First-principles data

HfPdSi2 (space group Pmc21, orthorhombic), (010) surface plane, 20.9 Å thin film by DFT (r2SCAN) => mean distance to the nearest neighbour 2.545 Å, distance between the film's outermost nuclei 19.86 Å, shortest distance between two atoms 2.448 Å
BeHgS2 (space group Pmn21, orthorhombic), (010) surface plane, 22.9 Å thin film by hybrid DFT (HSE06) => electron affinity 3.9 eV
Zr2AgZn6 (space group P6/mmm, hexagonal), neutral zirconium vacancy defect, pure-element reservoirs, 27-atom supercell by SevenNet-l3i5 (machine-learned potential) => defect formation energy 1.7 eV
Al2Si2O7 (space group P21/c, monoclinic), (010) surface plane, 14.0 Å thin film by PBEsol+D3(BJ) (remark: doubtful: it includes the strain energy of another functional's geometry) => surface energy 1.3 J/m²
ZrZn3 (space group Pm-3m), Sc substituting for Zr, 1 in 8 by r²SCAN+SOC => substitution energy 0.1 eV
MnCo5Ni2 (space group P4/mmm), neutral Co vacancy (next to 8 Co and 4 Ni), 32-atom cell by EV93 => density of states within about 0.4 eV of the Fermi level 1.086 states/eV per atom, spin polarisation near the Fermi level -59.16 %, net spin moment of the cell 51.05 μB, largest spin moment on one atom 3.303 μB
Ta8Ni (space group I4/mmm, tetragonal), (110) surface plane, 13.5 Å thin film by hybrid DFT (HSE06) => theoretical band gap 0.0 eV
In6AlSb7 (space group I-4m2) by r²SCAN+rVV10 => theoretical widest gap near the Fermi level 0.256 eV, theoretical gap between filled and empty levels 0.256 eV
Zr2Ir2NiCuAl2 (space group P-4m2), Hf substituting for Zr, 25% Hf by MN12-L => density of states within about 0.4 eV of the Fermi level 0.603 states/eV per atom
MoIr3Al2 (space group P4/mmm, tetragonal), (110) surface plane, 10.2 Å thin film by DFT (r2SCAN) => surface energy 2.7 J/m²
CaCuO2 (space group Cmmm, orthorhombic), (110) surface plane, 13.5 Å thin film by DFT (r2SCAN) => density of states within about 0.2 eV of the Fermi level 0.553 states/eV per atom
CsBeBr3 (space group Cmc21, orthorhombic), (010) surface plane, 7.1 Å thin film by DFT (r2SCAN) => mean distance to the nearest neighbour 2.473 Å, distance between the film's outermost nuclei 3.971 Å, shortest distance between two atoms 2.145 Å